formula, symmetry, system, method, remark, result
As2Gd6P3Te, C2/m, -, MACE-MPA-0 (machine-learned potential), -, bulk modulus B 76 GPa
CrRh5, P4/mmm, -, r²SCAN, -, D(E) averaged from about 0.2 eV below to about 0.2 eV above EF 1.088 states/eV per atom
Ge5Se7, C2/m, on the lattice of Sn5Se7, GGA-PBEsol, -, computed band gap 0.00 eV
NbIrGa5, P4/mmm, at 10 GPa, MGGAC, -, D(E) averaged from about 0.2 eV below to about 0.2 eV above EF 0.422 states/eV per atom
C2Nb3, P4/mbm, -, GGA-PBEsol, -, mean atomic volume 11.8 Å³/atom
β-GaSe, P63/mmc, +2% uniaxial strain along [11-20], r2SCAN+D3(BJ), -, E(ε) − E(0) 2.715 meV/atom; uniaxial stress (tension positive) 1.815 GPa
Au3Ta, I4/mmm, -, PET-OMAD-S (machine-learned potential), -, mean atomic volume 16.8 Å³/atom
MnPdN2, I-42d, -, GGA-PBEsol, -, mean atomic volume 10.9 Å³/atom
ReFeGe, P63/mmc, -, GGA-PBEsol, -, mean atomic volume 12.9 Å³/atom
Bi2Ti, Pnma, -, PET-OMat-S (machine-learned potential), -, ΔEf -0.02 eV/atom
FeHf3Rh2, P4/mmm, +2.4% biaxial strain in the (001) plane, r²SCAN, -, strain along the (001) plane normal -2.807 %
ordered ZnSn0.5Ge0.5P2, C2, C2 order, SevenNet-l3i5+D3(BJ) (machine-learned potential), -, Hill shear modulus 27.79 GPa; Young's modulus (Voigt–Reuss–Hill average) 73.77 GPa; highest phonon frequency at q = 0 for the cell used in the calculation 335.9 cm-1; configurational energy (I-4 ordering taken as zero) 3.109 meV/atom; Poisson's ratio (Hill) 0.327; vL (polycrystal) 4.952 km/s
Fe2MnNiPt2, P4/mmm, -, r²SCAN, not the ground state, cell parameter a 2.749 Å; c-axis lattice parameter 10.67 Å; density 12.67 g/cm³; average nearest-neighbor distance 2.599 Å
C3Lu2Re2, C2/m, -, GGA-PBEsol, -, D(E) averaged from about 0.2 eV below to about 0.2 eV above EF 0.350 states/eV per atom
Bi2CdS4, R-3m, -, rev-vdW-DF2, -, mean atomic volume 24.4 Å³/atom
ScPt2Al, Fm-3m, -, r²SCAN, -, ΔEf -1.19 eV/atom